1. beta-Si3N4 (P63/m), As on Si's site, charge 0, spin 1/2, about Cs symmetry, nucleus: N with 3 Si at 1.72 to 1.74 Å, 4.52 Å from the atom with the most spin, mean of 2 alike: HSE (remark: this charge is never the stable one) principal ¹⁴N hyperfine value (smallest in size) 6.00 MHz, principal ¹⁴N hyperfine value (middle in size) 6.10 MHz, principal ¹⁴N hyperfine value (largest in size) 7.64 MHz, core-polarization part of the isotropic ¹⁴N hyperfine coupling -0.29 MHz